crystal  symmetry  system  method  remark  result
PdCu3 intermetallic  P63/mmc, #194  -  WC  -  DOS within ~0.2 eV of EF 0.357 states/eV per atom
WNi2Cu  P4/mmm  -  WC  -  DOS within ~0.2 eV of EF 0.551 states/eV per atom; average Fermi velocity 4.355 10⁵ m/s
CoMnS3  P21/m  (010) surface, 8.2 Å film  DFT (PBEsol)  doubtful  DOS within ~0.2 eV of EF 0.603 states/eV per atom; spin polarisation of the electronic states near the Fermi level -25.07 %; maximum local spin moment 2.115 μB
TaMoSe4  Pmma  sheet, 4 layers  DFT (PBEsol)  -  DOS within ~0.2 eV of EF 0.595 states/eV per atom
Co2N  P-31m  (11-20) surface, 6.9 Å film  WC  doubtful  DOS within ~0.2 eV of EF 1.185 states/eV per atom; spin polarisation of the electronic states near the Fermi level -27.05 %; maximum local spin moment 0.991 μB
Sc4RhCu2Ga intermetallic  R-3m, #166  (10-10) surface, 5.3 Å thick film  SG4  -  DOS within ~0.2 eV of EF 0.825 states/eV per atom
La3Pd2Si2N3  I4/mmm, #139  (100) surface, 7.7 Å thick film  r2SCAN+SOC  -  DOS within ~0.2 eV of EF 0.478 states/eV per atom
hafnium nickel germanide Hf3NiGe2  Pnma, #62  (100) surface, 10.6 Å thick film  MVS  -  DOS within ~0.2 eV of EF 0.517 states/eV per atom
HfZr2Ag  -  (110) film, about 9 Å thick  HSE06 hybrid DFT  -  DOS within ~0.2 eV of EF 0.849 states/eV per atom
palladium copper phosphide Pd7CuP2  I4/mmm, #139  -  BEEF-vdW  doubtful  DOS within ~0.2 eV of EF 0.504 states/eV per atom
SrPd2Al  Pmmn  (010) surface, 13.7 Å film  v2-sregTM  doubtful  DOS within ~0.2 eV of EF 0.384 states/eV per atom
Fe5Co3Pd2 intermetallic  P4/mmm, #123  -  HSE06 hybrid DFT  -  DOS within ~0.2 eV of EF 0.270 states/eV per atom; spin polarisation of the electronic states near the Fermi level -26.61 %; maximum local spin moment 3.465 μB